First-principles data

| Formula | Symmetry | Functional | Result |
|---|---|---|---|
| NdTaO₄ | I222, No. 23 | GGA-PBEsol | elastic shear modulus 31 GPa; elastic modulus (E) 85 GPa |
| Gd₃Cu₂Al₃O₁₂ | Ia-3d, No. 230 | r2SCAN+U | B_0 171 GPa |
| Cs2S3O10 | P-1 | r2SCAN+rVV10 | heat of formation -1.69 eV/atom |
| LiSrBiMoO₆ | R3, No. 146 | r²SCAN | atomic volume 12.6 A^3/atom |
| TiP2 | I4/mcm | r²SCAN | heat of formation -0.85 eV/atom |
| Cr₂AlC MAX phase | - | r²SCAN | net magnetization 0.00 Bohr magnetons per atom |
| Ca₇CuZn₈O₁₆ | Pmn2₁, No. 31 | r2SCANh | heat of formation -2.23 eV/atom |
| Lu₂Ge₂O₇ | C2/m, No. 12 | HSE | net magnetization 0.00 Bohr magnetons per atom |